Calculated properties

Calculations on rhombohedral Rb4BeP2 (R-3m, No. 166) with DFT (PBEsol) yield a lowest optical phonon frequency at Γ (imaginary shown as negative) of 42.37 cm-1, an average κL at room temperature of 0.859 W/m-K, a lattice thermal conductivity κ⊥ (normal to c) at room temperature of 0.878 W/m-K, a lattice thermal conductivity parallel to c (300 K) of 0.821 W/m-K and a mean κ_lat of the monoisotopic crystal at room temperature of 0.860 W/m-K. With HSE12, we obtain for orthorhombic RuCu (Pmma, No. 51) a lowest optical phonon frequency at Γ (imaginary shown as negative) of 100.9 cm-1. Calculations on cubic Ag3SO4F (P-43m, No. 215) with SevenNet-l3i5 (machine-learned potential) yield a lowest optical phonon frequency at Γ (imaginary shown as negative) of 37.25 cm-1. Calculations on rhombohedral SrHfO3 (R-3, No. 148) (+2% (0001) biaxial strain) with DFT (PBEsol) yield a lowest optical phonon frequency at Γ (imaginary shown as negative) of 112.0 cm-1, an average high-frequency dielectric constant of 3.957, a polarization-averaged long-wavelength refractive index of 1.989 and a double refraction (ne − no) of -0.120.